DFT results

According to HSE06 on r2SCAN geometries, a Zn atom (bonded to 4 O; 3.09 Å from the defect) at an O vacancy (charge +2; the missing O was bonded to 1 In, 1 Ga and 2 Zn; nearest metals Ga at 2.3 Å, Zn at 2.3 Å, Zn at 2.5 Å, In at 2.6 Å and Zn at 3.1 Å) in amorphous In-Ga-Zn oxide (In:Ga:Zn = 3:2:1) (remark: such values missed their lab check; a learned potential made the glass) has a ⁶⁷Zn quadrupole coupling C_Q (eQV_zz/h) of 28.4 MHz. At the HSE06 on r2SCAN geometries level, a Zn atom (bonded to 4 O; 2.92 Å from the defect) at interstitial H (charge -1; as H on metal; nearest metals Ga at 1.5 Å, Zn at 2.8 Å, Zn at 2.9 Å, Ga at 3.1 Å and Ga at 3.2 Å) in amorphous ternary oxide containing gallium and zinc in a mole ratio of 1 to 1 (remark: such values missed their lab check; a learned potential made the glass; usually not the lowest form at this charge) shows a ⁶⁷Zn quadrupole coupling C_Q (eQV_zz/h) of -21.9 MHz. According to HSE06 on r2SCAN geometries, a Zn atom (bonded to 4 O; to 5 O without the defect; 2.44 Å from the defect) at interstitial H (charge +1; as a hydroxyl; nearest metals Zn at 2.4 Å, Zn at 2.5 Å, Zn at 2.5 Å, Zn at 2.6 Å and Zn at 2.6 Å) in amorphous ternary oxide containing indium and zinc in a mole ratio of 1 to 5 (remark: such values missed their lab check; a learned potential made the glass; includes a lasting rearrangement of the glass) has a ⁶⁷Zn quadrupole coupling C_Q (eQV_zz/h) of 20.2 MHz. According to r2SCAN meta-GGA, a Zn atom (with a share of the trapped electrons; neighbours O at 1.95, 2.00 and 2.13 Å; nearest metal Zn at 2.49 Å; 1.78 Å from the defect) at an O vacancy (charge 0; the missing O was bonded to 1 In, 1 Ga and 2 Zn; nearest metals Zn at 1.8 Å, In at 1.9 Å, Zn at 1.9 Å, Ga at 2.5 Å and Zn at 3.4 Å) in amorphous In-Ga-Zn oxide (In:Ga:Zn = 1:1:2) (remark: such values missed their lab check; a learned potential made the glass) has a ⁶⁷Zn quadrupole coupling C_Q (eQV_zz/h) of 18.6 MHz and an EFG asymmetry parameter η of 0.25. At the HSE06 on r2SCAN geometries level, a Zn atom (bonded to 4 O; 3.59 Å from the defect) at interstitial H (charge +1; as a hydroxyl; nearest metals In at 2.5 Å, Zn at 2.5 Å, Zn at 2.5 Å, Ga at 2.8 Å and Zn at 3.1 Å) in a-InGaZnO4 (remark: such values missed their lab check; a learned potential made the glass) shows a ⁶⁷Zn quadrupole coupling C_Q (eQV_zz/h) of 21.0 MHz. According to LAK on r2SCAN geometries, a Zn atom (bonded to 4 O at 1.95 to 2.04 Å) in a-InGaZnO (In:Ga:Zn = 1:3:6) (quenched, defect-free, sample ID 6) (remark: such values missed their lab check; a learned potential made the glass) has a ⁶⁷Zn quadrupole coupling C_Q (eQV_zz/h) of 19.3 MHz. At the HSE06 on r2SCAN geometries level, a Zn atom (bonded to 4 O; 2.45 Å from the defect) at interstitial H (charge -1; as a hydroxyl; nearest metals Zn at 2.4 Å, Zn at 2.5 Å, Ga at 2.5 Å, In at 2.8 Å and Ga at 3.0 Å) in amorphous In-Ga-Zn oxide (In:Ga:Zn = 2:1:3) (remark: such values missed their lab check; a learned potential made the glass; metals trap two of the electrons, and in HSE06 such forms are almost never as stable as charge +1; includes a lasting rearrangement of the glass) shows a ⁶⁷Zn quadrupole coupling C_Q (eQV_zz/h) of 37.1 MHz. At the HSE06 on r2SCAN geometries level, a Zn atom (bonded to 4 O; 3.80 Å from the defect) at an O vacancy holding one H (charge +1; as H on metal; the missing O was bonded to 2 Ga and 1 Zn; nearest metals Ga at 1.9 Å, Ga at 2.0 Å, Zn at 2.6 Å, Zn at 3.0 Å and Zn at 3.4 Å) in amorphous ternary oxide containing gallium and zinc in a mole ratio of 1 to 5 (remark: such values missed their lab check; a learned potential made the glass) shows a ⁶⁷Zn quadrupole coupling C_Q (eQV_zz/h) of -8.2 MHz.